Crystal	System	Method	Remark	Result
clean Ru(0001)	band of the up-and-down vibration of H bonded to three Ru (one mode per cell) at the reacting site before the step F* + H* → HF (earlier: HF dissociates at a bond to H), A_cell = 1.0 nm²	DFT-PBEsol	not checked against measurements	IR intensity per cell with the field normal to the surface 0.1 km/mol
tetragonal (P42/nmc) ZrO2 with Y on 3.12% of the cation sites, Ga on 3.12% of the cation sites and compensating vacancies on 1.56% of the O sites	stress-free, one quasi-random Zr30YGaO63 cell	r²SCAN+rVV10	this method missed its lab check	energy relative to the polar orthorhombic Pca2_1 phase -7.0 meV per formula unit